Simulation summary

beta-cristobalite SiO2 (space group I-42d, no. 122) by r²SCAN -> calculated electronic band gap 6.43 eV [lab value: SiO2 (amorphous, fused silica): band gap 9.0 eV (298 K)]
Ga3InN4 (space group P3m1, no. 156) by GFN1-xTB (tight binding) -> average volume per atom 13.9 Å³/atom
NiCoHfSi2 (space group I-4m2, no. 119), Cu_Si, on 1 of 10 sublattice sites by GGA-PBEsol -> substitution energy 1.87 eV
Ag4GdLi3 (space group Im-3m, no. 229) by LAK -> spin polarization near the Fermi level 24.54 %, maximum site-projected spin moment 6.906 μ_B
Y4As2S3 (space group P-6m2, no. 187), Hf_Y (10-fold site), on 1 of 12 sublattice sites by r²SCAN -> calculated energy gap between occupied and unoccupied states 0.000 eV
Sn2NbS4Se2 (space group P3m1, no. 156), neutral Sn_i, 36-atom cell, chemical potentials of the pure elements by PET-MAD-S 1.6 (machine-learned potential) (remark: doubtful: it includes the strain energy of another functional's geometry) -> formation energy E_f 1.87 eV
HfSiC2 (space group R3m, no. 160), (11-20) surface, 8.3 Å thick layer by HSE06@PBE -> E_vac − E_CBM 2.73 eV
MoN (space group P31c, no. 159), C_N (site 2 of 2), on 1 of 16 sublattice sites by GGA-PBE (remark: doubtful: it includes the strain energy of another functional's geometry) -> substitution energy 1.16 eV
IrTiO4 (space group Cmmm, no. 65), (010) surface, 9.7 Å thick layer by RPBE -> calculated electronic band gap 0.00 eV
Fe2Ni3 (space group C2/m), (100) surface, 3.6 Å film by GGA-PBEsol -> workfunction 4.74 eV
hcp Zn (space group P63/mmc), (0001) surface, 12.0 Å film by GGA-PBE -> density of states N(E) averaged over approximately EF ± 0.2 eV 0.160 states/eV per atom
In2Al2P3As (space group Cm), neutral In vacancy (site 2 of 2), under +0.5% of biaxial strain in the (001) plane (on the ordered crystal's own axes), 48-atom cell by GGA-PBEsol -> average outward movement of the atoms coordinating the defect site -0.207 angstrom, maximum atomic displacement in the host lattice 0.384 angstrom
AgAl (space group I41/amd), (001) surface, 10.5 Å film by PET-OMat-S (machine-learned potential) -> specific surface energy 0.92 J/m²
GeSb2Se2Te2 (space group R3m, no. 160), free-standing 2D crystal, layer count 2 by rev-vdW-DF2 (remark: doubtful) -> IP 4.79 eV
GaNiRuTi (space group P4mm, no. 99), (110) surface, 8.7 Å thick layer by GGA-PBE -> workfunction 4.49 eV
AlCl3 (space group C2/m, no. 12), free-standing 2D crystal, layer count 2 by HSE06@PBE -> E_vac − E_CBM 2.00 eV
PbSO3 (space group P2_1/m, no. 11), Ga_Pb, on 1 of 6 sublattice sites by PBE0@PBE -> calculated energy gap between occupied and unoccupied states 2.485 eV, total spin magnetic moment of the cell 1 μ_B, maximum site-projected spin moment 0.349 μ_B
LiOsO3 (space group R-3c), (11-20) surface, 5.1 Å film by r²SCAN -> density of states N(E) averaged over approximately EF ± 0.2 eV 0.578 states/eV per atom
K2PtH4 (space group I4/mmm), (100) surface, 14.2 Å film by BLYP -> calculated electronic band gap 2.56 eV
GeBi2Te4, Br substituting for Te (next to 6 Bi) in a sheet, under +3% of biaxial strain in its plane, 6.25% Br by GGA-PBE -> vertical distance between the top and bottom atoms 11.01 angstrom, average distance from the impurity site to the 6 nearest atoms 3.328 angstrom, relative change in area per atom 0.000 %
WMoS3Te (space group P3m1), Bi substituting for Te, 1 in 4 by PBE+D3(BJ) -> unit-cell parameter a 3.220 angstrom, c 12.54 angstrom, average distance from the impurity site to the 3 nearest atoms 2.907 angstrom, per-atom volume change ΔV/V0 -0.084 %
TaFeO4 (space group P2_1/c, no. 14) by MACE-MPA-0 (machine-learned potential) (remark: not the ground state; without LO-TO splitting) -> top zone-centre optical mode 802 cm⁻¹
Al2InGaO6 (space group R3) by SevenNet-0 (machine-learned potential) -> average volume per atom 10.0 Å³/atom
cubic TiCaO3 (space group Pm-3m, no. 221) by GGA-PBE -> unit-cell parameter a 3.884 angstrom, ρ 3.853 g/cc, average nearest-neighbor distance ⟨dNN⟩ 2.103 angstrom, mean Ca–neighbor distance (12 nearest neighbors) 2.746 angstrom [lab value: a = 3.81 Å (E2_1 (perovskite type)); TiCaO3 (perovskite, Pnma): density 4 g/cm³ (approximate)]